compound, system, functional, remark, result
atomic Si adsorbed on Si-terminated NiSi2(111) precovered with 15.6 Si per nm², 1.15 nm² of surface per periodic cell, rev-vdW-DF2, the surface itself rearranges, minimum Si(ads)-Si(surf) bond distance 2.48 Å
SiH2I adsorbed on Si-terminated C54-TiSi2(111) precovered with 8.8 Si per nm², 1.36 nm² cell, rev-vdW-DF2, -, minimum Si(ads)-Si(surf) bond distance 2.33 Å; Si–H bond length in the adsorbate 1.49 Å; Si–I bond length in the adsorbate 2.47 Å